Simulation summary

DFT (r2SCAN) predicts that the S-Ca pair (S(N)–Ca(Ga)) in α-gallium(III) nitride (charge 0) (remark: such values missed their lab check, which had only other elements) has an initial-state Ga 2p binding-energy shift from the perfect crystal (mean over 3 atoms 2.9 Å from the defect's centre) of 0.48 eV, an initial-state Ga 2p binding-energy shift from the perfect crystal (mean over 3 atoms 3.9 Å from the defect's centre) of -0.06 eV and an initial-state Ga 2p binding-energy shift from the perfect crystal (one atom 4.5 Å from the defect's centre) of 0.21 eV. DFT (r2SCAN) gives the H-Ca pair (Hᵢ–Ca(Ga)) in β-gallia [#12] (charge 0, on the Ga site with 6 O at 1.94 to 2.07 Å) (remark: such values missed their lab check, which had only other elements) an initial-state Ga 2p binding-energy shift from the perfect crystal (one atom 2.4 Å from the defect's centre, the lower in value of 2 sorts there) of 0.23 eV, an initial-state Ga 2p binding-energy shift from the perfect crystal (one atom 2.4 Å from the defect's centre, the higher in value of 2 sorts there) of 0.49 eV, an initial-state Ga 2p binding-energy shift from the perfect crystal (one atom 3.3 Å from the defect's centre) of 0.19 eV and an initial-state Ga 2p binding-energy shift from the perfect crystal (one atom 3.6 Å from the defect's centre) of 0.20 eV.